compound	space group	case	theory	remark	result
magnesium-doped c-GaN with a doping level of 10^15 cm⁻³, grown in 10^−1 bar of hydrogen at 960 °C (anion share 0.8) and post-annealed at 800 °C	-	-	our DFT code (r2SCAN)	hydrogen from H2 or its compound with the anion, whichever gives it the lower chemical potential	Fermi level at 300 K 0.297 eV; acceptor level 0.127 eV
sulfur in +0.6%-strained Al16Ga30In2N48	-	-	HSE (32% exact exchange)	-	energy over the unstrained binaries 23 meV per cation
Pd/Rh/Pt(111) surface strained by +2%	-	-	VASP (RPBE)	-	d-band centre -1.75 eV; lowest exchange energy with the second layer 0.29 eV; height of OH above the scaling line -0.11 eV; overpotential of oxygen reduction 0.997 V
rhombohedral PbCd2Br6	R-3m, rhombohedral	-	DD-RSH-CAM with spin-orbit coupling	-	calculated excess of the least direct gap over the band gap by DD-RSH-CAM 0.09 eV
trigonal MgZn2F6	P-31m, trigonal	-	r2SCAN+rVV10	-	net magnetic moment 0.0 μB/atom
ReMnRh2	P4/mmm	-	r²SCAN	-	volume 14 Å³/atom
HfSeS	P21/m	(001) surface	r2SCAN+rVV10	-	surface energy 0.1 J/m2
rhombohedral Dy2CBr2	R-3m, rhombohedral	-	optB86b-vdW	-	volume 23 Å³/atom
sulfur-bridged dimer F-Si(O)-S-Si-CCH strained by +1%	-	-	GGA-PBE	-	strain and crowding energy 1.13 eV per dimer; ionisation energy 4.91 eV
PtAg2	P-3m1	(0001) surface	RPBE	-	adsorption energy of S by RPBE -0.04 eV
HfO2:Zr (2 nm, uncomplexed Zr) on SiO2 (1.25 nm)	-	-	GGA-PBEsol	-	equivalent oxide thickness 1.70 nm
Zr2Cu5As5	I4/mmm	-	the learned potential PET-MAD, at its own relaxed structure and not DFT's	-	volume in a learned potential, at its own relaxed structure 15.54 Å³ per atom; formation energy in a learned potential, at its own relaxed structures -0.446 eV per atom; energy above rivals in a learned potential, at its own relaxed structures 45 meV per atom
Si: silicon with 1 C and 2 Si added, in charge state +2, structure f5d9a2	-	-	our DFT code (PBEsol)	-	energy from the start -3.08 eV
monoclinic CaGa2O4	P2_1/m, monoclinic	-	r²SCAN	-	energy above competing phases 19 meV/atom
germanium in +1%-strained Al15Ga33N48	-	-	HSE (32% exact exchange)	-	energy over the unstrained binaries 4 meV per cation
3C-SiC(111) Si face strained by +2.5% and fully capped with NC and CF3 groups in a 2:1 ratio	-	-	VASP (PBE)	counted from the hydrogen-terminated face	added surface stress -8.81 N/m